| Formula | Symmetry | Case | Method | Result |
|---|---|---|---|---|
| zincblende AlP | F-43m | substitutional Co on the Al site (Co_Al) | HSE06 hybrid DFT | closest cobalt–phosphorus distance, charge state +1 2.32 Å; off-center displacement of Co (charge state +1) 0.01 Å; closest cobalt–phosphorus distance, charge state 0 2.34 Å; off-center displacement of Co (charge state 0) 0.01 Å; closest cobalt–phosphorus distance, charge state -1 2.34 Å; off-center displacement of Co (charge state -1) 0.02 Å |
| zinc-blende GaP | F-43m | Co on Ga's site | HSE06 hybrid DFT | closest cobalt–phosphorus distance, charge state 0 2.32 Å; off-center displacement of Co (charge state 0) 0.02 Å; closest cobalt–phosphorus distance, charge state -1 2.31 Å; off-center displacement of Co (charge state -1) 0.03 Å; closest cobalt–phosphorus distance, charge state -2 2.26 Å; off-center displacement of Co (charge state -2) 0.11 Å |